Computed values

At the r²SCAN level, MnMoF6 [P63/mmc] shows a mass per unit volume of 4.032 g/cm^3, a mean nearest-neighbor separation of 2.042 angstrom, a unit cell dimension a of 4.975 angstrom, a length of lattice vector c of 10.18 angstrom and a mean Mn-site bond distance (CN = 12) of 2.794 angstrom. According to r²SCAN, AgCuLi6Fe2 [No. 8] has a mass per unit volume of 3.618 g/cm^3, a mean nearest-neighbor separation of 2.562 angstrom, a unit cell dimension a of 11.04 angstrom, a b-axis lattice constant of 2.764 angstrom, a length of lattice vector c of 9.863 angstrom and a conventional unit-cell parameter β of 97.78 degrees.